* ThNi$_{2}$P$_{2}$ (P4/nmm), (100) plane strained biaxially by +0.75%: DFT (LDA) density of states within about 0.2 eV of the Fermi level 0.458 states/eV per atom
* Ge$_{3}$Si$_{3}$N$_{8}$ (Cc): DFT-PBE calculated smallest direct gap 3.132 eV
* CoNiAl$_{4}$ (P4/nmm): MACE-MPA-0 (machine-learned potential) shear modulus (Hill average) 47.05 GPa, Young's modulus (Hill average) 123.2 GPa, elastic constant C11 171.7 GPa, elastic constant C12 72.73 GPa, elastic constant C13 78.25 GPa, elastic constant C33 169.6 GPa
* HfWCN (R3m): DFT-PBE density of states within about 0.2 eV of the Fermi level 0.315 states/eV per atom, mean Fermi velocity 6.369 10⁵ m/s
* HfSn$_{2}$S$_{5}$Se (P3m1): optB88-vdW calculated smallest direct gap 1.271 eV
* ZrMnAuIn (P4mm), (110) plane strained biaxially by +1%: DFT-PBE strain normal to the (110) plane -0.714 %
* Heusler FeCo$_{2}$Si: WC net magnetic moment 1.37 μB per atom [measured: saturation moment per atom 1.49 μB]
* Ni$_{2}$CoSn (Fm$\bar{3}$m): DFT-PBEsol density of states within about 0.2 eV of the Fermi level 1.447 states/eV per atom, mean Fermi velocity 2.004 10⁵ m/s, spin polarisation near the Fermi level -62.15 %, largest spin moment on one atom 1.338 μB
* InGaTe$_{2}$, 2D form: DFT-PBE formation energy -0.34 eV per atom
* Cs$_{3}$Rb (Fm$\bar{3}$m), (111) plane strained biaxially by -1%: DFT-PBE calculated band gap 0.00 eV
* CSi9 (Cm): PET-OMat-S (machine-learned potential) elastic Debye temperature 651.9 K
* BaSrTi2O6 (Cm), +3% biaxial strain in the (001) plane: rigid-ion Morse (force field) (remark: doubtful) volume 12.8 Å³ per atom